Q: What does HISS give for a vacant O site with 2 N occupying 2 adjacent O sites, near the amorphous HfO₂/amorphous In₃GaZn₂O₈ interface (0.5 Å into the amorphous In3GaZn2O8 from interface 1) (remark: one site in one model; shallow levels aren't counted; the defect moves or rebonds away from this site; a nearby site is lower; a lower state of another sort isn't counted)?
A: The stable charge state at the VBM of amorphous In₃GaZn₂O₈ is 4 e and the equilibrium defect charge in the n-type limit, EF = EC of amorphous In₃GaZn₂O₈ is -2 e.